Compound & Case & Functional & Remark & ΔE_mix vs. isostructural 2D Ga2TeSe and 2D Ga2TeS [meV atom⁻¹] \\
\hline
Ga6Te3Se2S & sheet & PET-OMAD-S (machine-learned potential) & doubtful: the cell and its end members may not have kept one structure & -1.842 \\